Mg6IrIn2 (P-62m), 193Ir Mössbauer resonance by r2SCAN meta-GGA -> isomer shift against Ir metal (Ir) 0.02 mm/s
La12RuIr6 (R-3), 193Ir Mössbauer resonance by r2SCAN meta-GGA -> isomer shift against Ir metal (Ir) 3.16 mm/s
Nb2IrB2 (P4/mbm), 193Ir Mössbauer spectrum by r2SCAN meta-GGA -> isomer shift against Ir metal (Ir) 0.90 mm/s
NaBaIrF6 (P312), 193Ir Mössbauer resonance by r2SCAN meta-GGA -> isomer shift against Ir metal (Ir) -3.14 mm/s
K2IrBr4Cl2 (C2/m), 193Ir Mössbauer resonance by r²SCAN+rVV10 -> isomer shift against Ir metal (Ir) -1.13 mm/s
LaIrPdSi2 (I-4m2), 193Ir Mössbauer spectrum by r2SCAN meta-GGA -> isomer shift against Ir metal (Ir) 0.05 mm/s
RhIrPt14 (Amm2), 193Ir Mössbauer resonance by r2SCAN meta-GGA -> isomer shift against Ir metal (Ir) -0.48 mm/s
MgHfIrPd (F-43m), 193Ir Mössbauer spectrum by r2SCAN meta-GGA -> isomer shift against Ir metal (Ir) 1.51 mm/s, quadrupole splitting (Ir) 0.00 mm/s
CrIrO4 (Cmmm), 193Ir Mössbauer spectrum by r2SCAN meta-GGA -> isomer shift against Ir metal (Ir) -0.32 mm/s
Ag2PbIrCl8 (P2/m), 193Ir Mössbauer spectrum by r²SCAN+rVV10 -> isomer shift against Ir metal (Ir) -1.50 mm/s
Sr3PdIrO6 (C2/c), 193Ir Mössbauer spectrum by r2SCAN meta-GGA -> isomer shift against Ir metal (Ir) -0.83 mm/s
InHfIrO6 (P42nm), 193Ir Mössbauer resonance by r2SCAN meta-GGA -> isomer shift against Ir metal (Ir) -0.16 mm/s
Ti6IrSn2 (P-62m), 193Ir Mössbauer spectrum by r2SCAN meta-GGA -> isomer shift against Ir metal (Ir) 2.80 mm/s
Y2Ni2Ir (C2/c), 193Ir Mössbauer resonance by r2SCAN meta-GGA -> isomer shift against Ir metal (Ir) 1.51 mm/s
CrIr (Cmmm), 193Ir Mössbauer resonance by r2SCAN meta-GGA -> isomer shift against Ir metal (Ir) 0.97 mm/s
CrIrTe4 (C2/m), 193Ir Mössbauer resonance by r²SCAN+rVV10 -> isomer shift against Ir metal (Ir) -0.60 mm/s
Y2FeIrO7 (Imma), 193Ir Mössbauer resonance by r2SCAN meta-GGA -> isomer shift against Ir metal (Ir) -0.11 mm/s
half-Heusler TaIrSn, 193Ir Mössbauer resonance by r2SCAN meta-GGA -> isomer shift against Ir metal (Ir) 1.12 mm/s, quadrupole splitting (Ir) 0.00 mm/s
La8Ir3AuTe4 (R-3m), 193Ir Mössbauer resonance by r²SCAN+rVV10 -> isomer shift against Ir metal (Ir) 3.64 mm/s
Ba2IrCuGa6 (R-3m), 193Ir Mössbauer resonance by r2SCAN meta-GGA -> isomer shift against Ir metal (Ir) -0.04 mm/s
WRh2Ir (Amm2), 193Ir Mössbauer resonance by r2SCAN meta-GGA -> isomer shift against Ir metal (Ir) 0.78 mm/s
YIrCuSi2 (I-4m2), 193Ir Mössbauer resonance by r2SCAN meta-GGA -> isomer shift against Ir metal (Ir) 0.35 mm/s
CaIrF6 (C2/m), 193Ir Mössbauer resonance by r²SCAN+rVV10 -> isomer shift against Ir metal (Ir) -1.57 mm/s
Sc3Ir2PdAl3 (P-62m), 193Ir Mössbauer resonance by r2SCAN meta-GGA -> isomer shift against Ir metal (Ir) 1.98 mm/s
Y2IrGe6 (Cmce), 193Ir Mössbauer spectrum by r2SCAN meta-GGA -> isomer shift against Ir metal (Ir) -0.08 mm/s
LaIrAs (P63/mmc), 193Ir Mössbauer resonance by r2SCAN meta-GGA -> isomer shift against Ir metal (Ir) 0.24 mm/s
V5Mn4Ir (P4/mmm), 193Ir Mössbauer spectrum by r2SCAN meta-GGA -> isomer shift against Ir metal (Ir) 1.19 mm/s
NiIrGa (C2/m), 193Ir Mössbauer resonance by r2SCAN meta-GGA -> isomer shift against Ir metal (Ir) -0.33 mm/s
FeRh2Ir2 (Immm), 193Ir Mössbauer resonance by r2SCAN meta-GGA -> isomer shift against Ir metal (Ir) 0.63 mm/s
Ti4IrZn (C2/m), 193Ir Mössbauer resonance by r2SCAN meta-GGA -> isomer shift against Ir metal (Ir) 1.85 mm/s
Y2IrPdAl4 (Amm2), 193Ir Mössbauer resonance by r2SCAN meta-GGA -> isomer shift against Ir metal (Ir) 0.99 mm/s
IrPtAg (P4/nmm), 193Ir Mössbauer resonance by r2SCAN meta-GGA -> isomer shift against Ir metal (Ir) -0.13 mm/s